Calculated properties

| formula | system | functional | remark | result |
|---|---|---|---|---|
| beryllium at the [1$\bar{1}$0] tilt Σ3 (112) symmetric coincidence-site-lattice grain boundary in BCC Mo | one solute atom per 0.73 nm² | RPBE | only its sign in r2SCAN was checked against measurements | Rice-Wang change in cleavage work per impurity atom (negative when embrittling), impurity at its minimum-energy site on either cleaved surface -0.69 eV |
| Au at the Σ13 (320)[001] symmetric tilt grain boundary in fcc Cu | one solute atom per 0.69 nm² | r2SCAN | only its sign was checked against measurements | Rice-Wang change in cleavage work per impurity atom (negative when embrittling), impurity at its minimum-energy site on either cleaved surface -0.04 eV; change in work of separation per unit area (solute at its most stable site on either fracture surface) -0.01 J/m² |
| Al substituting for Si at the symmetric Σ3 [1$\bar{1}$0] tilt grain boundary with (112) boundary plane in fluorite CoSi$_{2}$ | one solute atom per 1.04 nm² | r2SCAN | not checked against measurements; the fracture surfaces are metastable | Rice-Wang change in cleavage work per impurity atom (negative when embrittling), impurity at its minimum-energy site on either cleaved surface -0.01 eV; change in work of separation per unit area (solute at its most stable site on either fracture surface) 0.00 J/m²; surface segregation energy from a substitutional site in bulk CoSi$_{2}$, solute at its most stable site on either fracture surface (negative if bound) -0.59 eV |
| Ta-site Si at the (10$\bar{1}$2) twin boundary in TaN (WC structure type) | one solute atom per 0.69 nm² | RPBE | not checked against measurements | Rice-Wang strengthening energy per solute atom (positive = strengthening, negative = embrittling), solute left at its as-cleaved site -0.70 eV |
| Mn replacing Ni at the Σ11 (113)[1$\bar{1}$0] STGB in fluorite-structure NiSi$_{2}$ | one solute atom per 0.72 nm² | RPBE | not checked against measurements; the cut leaves faces that lie above the crystal's plain ones | Rice-Wang strengthening energy per solute atom (positive = strengthening, negative = embrittling), solute left at its as-cleaved site 0.72 eV |
| F-segregated Cu(111)/3C-SiC($\bar{1}$$\bar{1}$$\bar{1}$) coincidence interface, C-terminated | one solute atom per 0.72 nm², matched at 13:9 surface cells, rotated by 13.9°, SiC strained by -1.4% and -1.4% | PBEsol | the same calculation in r2SCAN missed its lab check; an idealized interface, with no sites tried inside the SiC | effect of solute on work of separation, per solute atom, Rice-Wang (positive = cohesion-enhancing, negative = embrittling), Cu-side fracture surface carrying the solute -1.97 eV |
| Sb substituting for Si at the (103)[010] symmetric tilt grain boundary in C11b MoSi2 | one solute atom per 0.99 nm² | PBEsol | not checked against measurements | Rice-Wang change in cleavage work per impurity atom (negative when embrittling), impurity at its minimum-energy site on either cleaved surface -2.28 eV |
| Mn substituting for Ru at the RuAl(110)/Si-terminated 3C-SiC(111) coincidence interface | one solute atom per 1.64 nm², matched at 13:20 surface cells, rotated by 16.1°, SiC strained by 0.8% and -1.3% | r2SCAN | this method missed its lab check; an idealized interface, with no sites tried inside the SiC | Rice-Wang embrittlement energy per solute atom, signed negative for embrittlers and positive for cohesion enhancers, solute ending up on the RuAl fracture surface -0.41 eV; segregation-induced change in W$_{sep}$ per unit area (solute staying on the RuAl fracture surface) -0.04 J/m² |